Simulation summary

Crystal, Symmetry, Case, Theory, Remark, Result
monoclinic Au4N3Cl3, C2, uniaxially strained by +2% along [010], DFT-r2SCAN, -, computed band gap 0.6 eV
hcp Co, -, "+3.6% biaxial strain parallel to (0001), zero out-of-plane strain", SevenNet-0 (machine-learned potential), without LO-TO splitting, top zone-centre optical mode 257 cm⁻¹
rhombohedral SnSiGe2, R3m, -2% (0001) biaxial strain, DFT-PBE, -, "D(E) averaged from about 0.2 eV below to about 0.2 eV above E_F 0.075 states/eV per atom; strain energy per atom 8.904 meV atom⁻¹; average in-plane normal stress (+ tensile, − compressive) -2.732 GPa"
γ-Si3N4, Fd-3m, +5.4% shear strain between [001] and [110], GFN1-xTB (tight binding), -, strain energy per atom 16.86 meV atom⁻¹; shear stress 11.08 GPa
hexagonal Sn3As4, P63/m, -, DFT-PBE, -, E_form 0.1 eV atom⁻¹
orthorhombic TaNb2C3, Immm, -3.6% (100) biaxial strain, DFT-PBE, -, lattice constant a 3.247 Å; cell parameter along the b axis 4.319 Å; length of lattice vector c 9.168 Å; crystallographic density D_x 10.40 g/cm3; average nearest-neighbor distance 2.160 Å; distance from niobium to the closest atom in its first coordination shell 2.160 Å
trigonal NbTaN2, P-3m1, -, DFT-r2SCAN, doubtful: it includes the strain energy of another functional's geometry, E_form -1.1 eV atom⁻¹
orthorhombic BaZrTe6, Amm2, -, DFT-PBE, -, D(E) averaged from about 0.2 eV below to about 0.2 eV above E_F 0.401 states/eV per atom
rhombohedral SrCdF4, R-3m, at a pressure of 4 GPa, DFT-PBEsol, -, lowest zone-centre optic mode frequency (negative when imaginary) 85.91 cm⁻¹; ⟨ε_∞⟩ 2.570; directionally averaged long-wavelength refractive index 1.603; birefringence n_∥ − n_⊥ relative to the optic axis -0.011
cubic BaPd2, Fd-3m, lattice parameters set to CaPd2 values, DFT-PBEsol, -, bulk elastic modulus 155 GPa
monoclinic Sn2Si3, Cm, +2% (001) biaxial strain, DFT (LDA), doubtful: the gap is so narrow that the bands may be crossed or inverted, computed minimum direct band gap 0.153 eV
HfZr2N3, I4/mmm, -, MACE-MPA-0 (machine-learned potential), -, cell volume per atom 12 A^3/atom
tetragonal V9Ni2P4, P4/mbm, -, DFT-PBE, -, total magnetic moment per atom 0.0 μB per atom
tetragonal Sr2ZrSnO6, I4/m, +2% (110) biaxial strain, DFT-HSE06, -, computed minimum direct band gap 5.664 eV
hexagonal SiO2, P6222, -, SevenNet-l3i5 (machine-learned potential), -, ΔE (vs. P43212 phase) 1.36 meV atom⁻¹
rhombohedral MgZnGaAl3O8, R3m, -, DFT-PBEsol, -, cell volume per atom 10 A^3/atom